Computed values

At the DFT-HSE06 level, rhombohedral CsScTe₂ in R3̄m shows an enthalpy of formation of -1.4 eV/atom. At the DFT (LDA) level, the (210) surface of TaIr2 in Pnma shows a surface formation energy of 2.9 J/m2. At the r2SCAN+U+rVV10 level, V2OF8 in Cc shows a compression modulus of 23 GPa. According to DFT-PBEsol, Hf4Ge2Si4SbTe in Amm2 has a compression modulus of 119 GPa. At the r2SCAN+rVV10 level, a monoclinic Ga₃Te₂Se(001) slab in Cm shows a surface formation energy of 0.1 J/m2. At the DFT-r2SCAN level, orthorhombic ordered In₀.₅Ga₀.₅As in Pna2₁ shows a density ρ of 5.45 g/cm³, a decomposition energy (negative if stable) of 17 meV per atom and a cohesive energy Ec of 3.15 eV/atom. According to GW (G0W0@r2SCAN), wurtzite-derived ZnSiN₂ (start: r²SCAN) has a calculated electronic band gap of 5.3 eV. At the DFT-r2SCAN level, the (0001) surface of Cs2NaGdHF5 in P3m1 (remark: may be polar) shows a surface formation energy of 0.6 J/m2. At the DFT-r2SCAN level, the (111) surface of ScPt6Zn in P4/mmm shows a surface formation energy of 2.0 J/m2. According to DFT-r2SCAN, hexagonal Y₂Si₃O₉ in P6₃/mcm has a density ρ of 3.62 g/cm³, a decomposition energy (negative if stable) of 45 meV per atom and a cohesive energy Ec of 6.77 eV/atom. At the DFT-r2SCAN level, monoclinic Ti₃Ru₃Pt₂ in P2/m shows an atomic volume of 15 Å³/atom. At the DFT-r2SCAN level, trigonal Al₂Nb₆O₁₁ in P3̄m1 shows an enthalpy of formation of -2.7 eV/atom. According to DFT-HSE06, orthorhombic K₂WO(O₂)F₄ in Cmc2₁ has a calculated min. direct gap of 5.22 eV and a calculated band-gap energy (incl. SOC) of 5.17 eV. At the DFT-r2SCAN level, a monoclinic Ba₂As₇Br(102) slab in P2₁/m shows a surface formation energy of 0.2 J/m2. At the DFT-r2SCAN level, Sc2VRe3 in R-3m shows a modulus of rigidity of 79 GPa and an elastic modulus (E) of 209 GPa. According to DFT-r2SCAN, the (100) surface of HfNi5 in F-43m has a work function of 4.7 eV.